Calculated properties

Cu<sub>4</sub>Al (I4/m)
functional: r2SCAN
remark: metallic, and in good metals electrons carry most of the heat
K/μ: 3.13
longitudinal sound velocity: 5.29 km s⁻¹
speed of sound (transverse waves): 2.51 km s⁻¹
average sound velocity: 2.82 km s⁻¹
T<sub>Debye</sub>: 367 K
minimum lattice contribution to the thermal conductivity: 1.1 W/m-K

La<sub>6</sub>N<sub>5</sub>S (C2/m)
functional: r2SCAN
remark: metallic, and in good metals electrons carry most of the heat
K/μ: 2.00
longitudinal sound velocity: 5.47 km s⁻¹
speed of sound (transverse waves): 3.00 km s⁻¹
average sound velocity: 3.34 km s⁻¹
T<sub>Debye</sub>: 368 K
minimum lattice contribution to the thermal conductivity: 0.87 W/m-K